Calculated properties

According to r²SCAN, interstitial aluminum (Al<sub>i</sub>) in AlNi (Pm-3m, cubic) (Al-Al dumbbell on Al's site, oriented about ⟨01-1⟩) has a point-defect relaxation volume from a 108-site supercell calculation of 25.2 Å3.
According to r²SCAN, an oxygen–vacancy defect pair (O<sub>F</sub>–Vac<sub>F</sub>) in CaF<sub>2</sub> (Fm-3m, cubic) (in the lowest form on its migration path) (remark: not checked against measurements) has a relaxation volume in charge state 0 of 1.2 Å3.
According to r²SCAN, a gallium substitutional (Ga<sub>Cu</sub>) in fcc Cu (remark: the same calculation in PBEsol missed its lab check) has a defect relaxation volume of 2.9 Å3, a slope of the defect formation energy versus biaxial strain in the (111) plane (tensile positive) of -38 meV/% and a strain coefficient of the formation energy for uniaxial stress along [100], tension positive of -5 meV/%.
According to r²SCAN, off-center O on Si's site in Si<sub>2</sub>Ti (Cmcm, orthorhombic) (the 4c Si site whose nearest neighbor is Si at 2.51 Å) has a point-defect relaxation volume from a 216-site supercell calculation of 3.3 Å3, a shortest defect–Si distance of 1.67 Å, an off-center displacement of the O defect atom of 1.47 Å and a Bader net charge of the oxygen atom forming the defect of -1.55 e.
At the HSE level, an interstitial manganese atom (Mn<sub>i</sub>) in diamond cubic Si (Fd-3m, cubic) (in its lowest form at each charge) shows a relaxation volume in charge state +2 with the Fermi level at the valence band maximum of 10.9 Å3, a relaxation volume for q = +2, E<sub>F</sub> at the CBM of 5.2 Å3, a strain derivative of the defect formation energy, dE_f/dε, for biaxial tension in the (001) plane, q = +2, E<sub>F</sub> at the VBM of -84 meV/% and a strain derivative of the defect formation energy under uniaxial tension along [110], charge state +2, Fermi level at the VBM of -39 meV/%.
According to HSE, yttrium-site nickel (Ni<sub>Y</sub>) in cubic O<sub>3</sub>Y<sub>2</sub> (Ia-3, cubic) (in its lowest form at each charge) (remark: not checked against measurements) has a relaxation volume in charge state +1 with the Fermi level at the valence band maximum of -19.2 Å3, a relaxation volume for q = +1, E<sub>F</sub> at the CBM of -14.5 Å3, a strain derivative of the defect formation energy, dE_f/dε, for biaxial tension in the (001) plane, q = +1, E<sub>F</sub> at the VBM of 182 meV/%, a minimum ∂E<sub>form</sub>/∂ε over orientations, uniaxial tension along [110] with lateral relaxation, charge state +1, Fermi level at E<sub>v</sub> of 57 meV/% and a formation energy change per unit tensile strain under [110] uniaxial stress, highest value over orientations, q = +1, E<sub>F</sub> at the valence band maximum of 89 meV/%.
According to HSE, indium-site zirconium (Zr<sub>In</sub>) in bixbyite In<sub>2</sub>O<sub>3</sub> (in its lowest form at each charge) (remark: not checked against measurements) has a relaxation volume in charge state +1 with the Fermi level at the valence band maximum of -0.6 Å3, a relaxation volume for q = +1, E<sub>F</sub> at the CBM of 5.3 Å3, a minimum dE_f/dε over defect orientations for biaxial tensile strain in the (001) plane, q = +1, E<sub>F</sub> at the VBM of 0 meV/%, an upper bound over defect orientations of the formation energy change per unit tensile biaxial strain in the (001) plane, charge +1, Fermi level at VBM of 12 meV/%, a minimum ∂E<sub>form</sub>/∂ε over orientations, uniaxial tension along [110] with lateral relaxation, charge state +1, Fermi level at E<sub>v</sub> of -3 meV/% and a formation energy change per unit tensile strain under [110] uniaxial stress, highest value over orientations, q = +1, E<sub>F</sub> at the valence band maximum of 9 meV/%.
At the r2SCAN (VASP) level, Mg on Al's site at the coherent twin boundary on (111) in Al<sub>3</sub>Sc (Pm-3m, cubic) (a mirror twin) shows a relaxation volume at a bulk-like site far from the fault plane of 6.4 Å3.
According to HSE, germanium-site hafnium (Hf<sub>Ge</sub>) in α-quartz GeO<sub>2</sub> (in its lowest form at each charge) (remark: not checked against measurements) has a relaxation volume in charge state +1 with the Fermi level at the valence band maximum of 15.1 Å3 and a relaxation volume for q = +1, E<sub>F</sub> at the CBM of 24.1 Å3.
According to GGA-PBEsol, a platinum substitutional (Pt<sub>Ir</sub>) in fcc Ir (Fm-3m, cubic) (remark: this method missed its lab check) has a defect relaxation volume of 0.9 Å3, a slope of the defect formation energy versus biaxial strain in the (111) plane (tensile positive) of -34 meV/% and a strain coefficient of the formation energy for uniaxial stress along [100], tension positive of -10 meV/%.
At the DD-r2SCAN level, a boron–vacancy defect pair (B<sub>Mg</sub>–Vac<sub>Mg</sub>) in MgO (Fm-3m, cubic) (in its lowest form at each charge) (remark: not checked against measurements) shows a relaxation volume in charge state -1 with the Fermi level at the valence band maximum of 1.5 Å3, a relaxation volume for q = -1, E<sub>F</sub> at the CBM of -8.8 Å3, a minimum dE_f/dε over defect orientations for biaxial tensile strain in the (001) plane, q = -1, E<sub>F</sub> at the VBM of -48 meV/%, an upper bound over defect orientations of the formation energy change per unit tensile biaxial strain in the (001) plane, charge -1, Fermi level at VBM of 23 meV/%, a minimum ∂E<sub>form</sub>/∂ε over orientations, uniaxial tension along [110] with lateral relaxation, charge state -1, Fermi level at E<sub>v</sub> of -51 meV/% and a formation energy change per unit tensile strain under [110] uniaxial stress, highest value over orientations, q = -1, E<sub>F</sub> at the valence band maximum of 48 meV/%.
At the r²SCAN level, a fluorine–vacancy defect pair (F<sub>O</sub>–Vac<sub>Hf</sub>) in HfO<sub>4</sub>Si (I4<sub>1</sub>/amd, tetragonal) (in its lowest form at each charge) (remark: not checked against measurements) shows a relaxation volume in charge state -1 with the Fermi level at the valence band maximum of 4.3 Å3, a relaxation volume for q = -1, E<sub>F</sub> at the CBM of 0.3 Å3, a strain derivative of the defect formation energy, dE_f/dε, for biaxial tension in the (001) plane, q = -1, E<sub>F</sub> at the VBM of -20 meV/%, a minimum ∂E<sub>form</sub>/∂ε over orientations, uniaxial tension along [100] with lateral relaxation, charge state -1, Fermi level at E<sub>v</sub> of -69 meV/% and a formation energy change per unit tensile strain under [100] uniaxial stress, highest value over orientations, q = -1, E<sub>F</sub> at the valence band maximum of 50 meV/%.
According to DD-r2SCAN, a vacancy–hydrogen defect pair (Vac<sub>B</sub>–H<sub>i</sub>) in cubic AsB (in its lowest form at each charge) (remark: not checked against measurements) has a relaxation volume in charge state -2 with the Fermi level at the valence band maximum of 2.6 Å3, a relaxation volume for q = -2, E<sub>F</sub> at the CBM of 4.7 Å3, a strain derivative of the defect formation energy, dE_f/dε, for biaxial tension in the (001) plane, q = -2, E<sub>F</sub> at the VBM of -37 meV/%, a minimum ∂E<sub>form</sub>/∂ε over orientations, uniaxial tension along [110] with lateral relaxation, charge state -2, Fermi level at E<sub>v</sub> of -26 meV/% and a formation energy change per unit tensile strain under [110] uniaxial stress, highest value over orientations, q = -2, E<sub>F</sub> at the valence band maximum of -10 meV/%.
At the HSE level, a fluorine–fluorine defect pair (F<sub>N</sub>–F<sub>N</sub>) in hexagonal GaN (in its lowest form at each charge) (remark: not checked against measurements) shows a relaxation volume in charge state 0 of 9.5 Å3, a slope of the defect formation energy versus biaxial strain in the (001) plane (tensile positive) for charge state 0 of -217 meV/%, a rate of change of the formation energy with uniaxial-stress tensile strain along [100], q = 0, lowest value over orientations of -131 meV/% and a rate of change of the formation energy with uniaxial-stress tensile strain along [100], q = 0, highest value over orientations of -11 meV/%.
At the r²SCAN level, interstitial Al in α-Al2O3 (R-3c) (in its lowest form at each charge) (remark: not checked against measurements) shows a relaxation volume in charge state +3 with the Fermi level at the valence band maximum of 13.4 Å3, a relaxation volume for q = +3, E<sub>F</sub> at the CBM of 37.3 Å3, a strain derivative of the defect formation energy, dE_f/dε, for biaxial tension in the (001) plane, q = +3, E<sub>F</sub> at the VBM of 125 meV/% and a strain derivative of the defect formation energy under uniaxial tension along [100], charge state +3, Fermi level at the VBM of 44 meV/%.
At the GGA-PBEsol level, an interstitial aluminum atom (Al<sub>i</sub>) in sinoite (N<sub>2</sub>OSi<sub>2</sub>) (in the lowest form on its migration path) (remark: not checked against measurements) shows a relaxation volume in charge state +1 with the Fermi level at the valence band maximum of 8.8 Å3 and a relaxation volume for q = +1, E<sub>F</sub> at the CBM of 19.2 Å3.